First-principles data

* LiCdBi [F-43m], lattice fixed to that of LiMgBi: vdW-DF-cx calculated bandgap energy 0.00 eV
* Ge2BiGaSe5 [P3m1]: LDA (VWN) calculated bandgap energy 0.00 eV